PBEsol predicts that LuNi5 (space group P6/mmm, No. 191) has an energy of formation of -0.3 eV per atom.

LDA predicts that GaSbBr (space group P-3m1) (remark: doubtful: it includes the strain energy of another functional's geometry) has an energy of formation of -0.2 eV per atom.

SevenNet-0 (machine-learned potential) gives EuIn2SiGe (space group I4mm) an energy of formation of -0.2 eV per atom.

PBEsol gives δ′-NbN (space group P63/mmc) an energy of formation of -1.4 eV per atom. Measurements on NbN (phase not stated) find a formation enthalpy of -59 kcal/mol (298 K).

PBE gives BaSrHf2O6 (space group P4/mmm, No. 123) an energy of formation of -3.4 eV per atom.

PBEsol predicts that HfWO5 (space group I4mm) (remark: doubtful: it includes the strain energy of another functional's geometry) has an energy of formation of -2.6 eV per atom.

PBEsol predicts that TiCoCu2 (space group P4mm, No. 99) has an energy of formation of -0.1 eV per atom.

PBEsol gives HZO (space group R-3m, No. 166) an energy of formation of -3.6 eV per atom.